Ca2Na7Pd (P4/nmm) was studied in r2SCAN, from the optical spectrum, where its plasma energy of the free electrons equals 4.45 eV.
Within r2SCAN, from the optical spectrum, CsCu3Se3 (Pm-3n) is found to have a plasma energy of the free electrons of 2.71 eV.
Ta3W2 (I4/mmm) was studied in r2SCAN+rVV10, from the optical spectrum, where its plasma energy of the free electrons equals 7.18 eV.
Be5Cu5Pt2 (P4/nmm) was studied in r2SCAN, from the optical spectrum, where its plasma energy of the free electrons equals 7.49 eV.
Ge3La2Se5Te5 (Pmn21) (wavelength: 633, thickness: 10) was studied in r2SCAN, from the optical spectrum, where its plasma energy of the free electrons equals 5.22 eV.
Within PBEsol, from the optical spectrum, Cl3Cu5S2 (C2) (wavelength: 555, thickness: 200) is found to have a plasma energy of the free electrons of 2.27 eV.
F2Mo3O6 (P2/m) (wavelength: 555, thickness: 200) was studied in r2SCAN, from the optical spectrum, where its plasma energy of the free electrons equals 3.87 eV.
anti-ThCr2Si2-type BiLa2O2 was studied in r2SCAN, from the optical spectrum, where its plasma energy of the free electrons equals 4.18 eV.